According to r²SCAN+rVV10, a shorted capacitor of wurtzite Al0.86B0.14N (0001) between N-ended TiN(111) electrodes (8 cation planes thick, ordered alloy with zigzag chains of the rarer cation, rock-salt TiN strained to fit the film, single domain, at the interface that the polarization points away from) (remark: not checked against measurements; an electrode reconstructed; an interface reacted) has a number of contacts per unit area between film N and electrode Ti atoms of 10.8 per nm², a minimum d(N–Ti) across the interface (film N, electrode Ti) of 1.94 Å, a ⟨d⟩ of N(film)–Ti(electrode) contacts of 2.09 Å, a number of contacts per unit area between film B and electrode Ti atoms of 1.8 per nm², a minimum d(B–Ti) across the interface (film B, electrode Ti) of 2.47 Å and a ⟨d⟩ of B(film)–Ti(electrode) contacts of 2.47 Å.